Simulation summary

Formula; Space group; Method; ν of the strongest IR band [1/cm]; Integrated IR intensity (strongest peak) [km/mol]; ΣI_IR [km/mol]; Frequency of the highest polar LO mode [1/cm]
Mg3HgSe4; Pmn21; r²SCAN+rVV10 and r²SCAN; 283; 498; 2102; 333
Sr2MnMoO6; I4/m; r²SCAN+U and HSE06; 557; 3976; 13506; 778
Sr2CoTaO6; Fm-3m; r²SCAN+U; 600; 6156; 12033; 777
olivine lithium magnesium phosphate; -; r2SCAN; 968; 743; 4105; 1191